Relaxed structures from a DFT study of the gas-phase abstraction Sn(CH3)4 + O → Sn(CH2)(CH3)3 + OH

They can include metastable forms and fragments. Learned potentials proposed many of the starting structures.

The reactants' complex (4 C, 12 H, 1 O and 1 Sn atoms, triplet), relaxed in ωB97X-D3(BJ):
18
pbc="F F F"
Sn 0.067 0.151 -0.061
C 1.204 -0.022 1.736
H 1.024 0.844 2.391
H 2.28 -0.064 1.509
H 0.926 -0.935 2.282
C -2.019 0.263 0.391
H -2.377 -0.648 0.894
H -2.222 1.119 1.052
H -2.604 0.394 -0.532
C 0.638 1.937 -1.086
H 0.453 2.822 -0.458
H 1.709 1.914 -1.34
H 0.065 2.05 -2.018
C 0.446 -1.519 -1.342
H -0.116 -1.414 -2.282
H 0.149 -2.468 -0.871
H 1.517 -1.578 -1.584
O -1.142 -2.846 1.319
